PBE gives V2GaN (space group P63/mmc) (+1% uniaxial deformation along [0001]) a computed bandgap of 0.00 eV.
LDA predicts that GeSiO4 (space group Cmmm) (+3% uniaxial strain along [010]) (remark: doubtful: it includes the strain energy of another functional's geometry) has a strain-induced change in total energy of 18.85 meV/atom.
HSE06@PBE gives Al2PSb (space group P3m1) (uniaxial strain ∥ [11-20]: -1.5%, transverse dimensions constant) a computed lowest direct band-gap energy E_dir of 0.907 eV.
LDA predicts that CuNi (space group P-6m2) has a cell volume per atom of 10.4 Å3/atom.
PBE0@PBE predicts that a two-dimensional (2D) nanosheet of Ga3TeSeS (both in-plane lattice constants changed by +0.75%) has a computed lowest direct band-gap energy E_dir of 3.183 eV.
PBE gives TiFeH2 (space group Pmma) an electronic density of states near the Fermi level (within about 0.2 eV) of 0.715 states/eV per atom, a spin polarization around the Fermi energy of -13.06 %, a maximum local spin moment of 1.005 μB and a total-energy difference E − E_Cmmm of 29.82 meV/atom.
PBE gives Mn6InSn (space group P-6m2) (remark: not the ground state) a computed bandgap of 0.00 eV.
MACE-MPA-0 (machine-learned potential) predicts that AuInTe2 (space group P3m1) has a second-order elastic constant C11 of 68.52 GPa, a second-order elastic constant C12 of 44.12 GPa, a second-order elastic constant C13 of 9.96 GPa, a second-order elastic constant C33 of 30.53 GPa and a second-order elastic constant C44 of -1.42 GPa.
PBE predicts that CuZr2 (space group C2/m) (-1.2% biaxial strain in the (010) plane) has an electronic density of states near the Fermi level (within about 0.2 eV) of 0.970 states/eV per atom.
PBEsol predicts that LiLaHfTiO6 (space group F-43m) (at p = 10 GPa) has a computed bandgap of 2.39 eV.
PBE predicts that SnSi5C4Ge2 (space group P3m1) (-0.5% uniaxial deformation along [1-100]) has a lattice parameter a of 3.386 Å, a lattice parameter c of 17.50 Å, a crystallographic density D_x of 4.313 g/cc, an average nearest-neighbor distance of 1.989 Å, a shortest Sn–neighbor distance in the first coordination shell of 2.127 Å and a maximum first-shell Sn–neighbour separation r_max of 2.128 Å.
AM05 gives bcc Au a Fermi velocity averaged over the Fermi surface of 14.22 10⁵ m/s.
PBE+D3(BJ) predicts that HfSnS2Se2 (space group P3m1) (+1.5% biaxial strain in the (0001) plane) (remark: doubtful) has a static relative permittivity of 25.6.
LDA (VWN) gives KTiH3 (space group Pm-3m) (fixed KVH3 cell) a maximum local spin moment of 1.231 μB.
PBE+D3(BJ) gives WMo2VS8 (space group Pm) a formation energy per atom of -0.83 eV per atom.
GFN1-xTB (tight binding) predicts that W4Se7Te (space group P3m1) (-3.6% isotropic strain within the (0001) plane) has a strain-induced change in total energy of 33.58 meV/atom and a mean in-plane stress (negative in compression) of -8.576 GPa.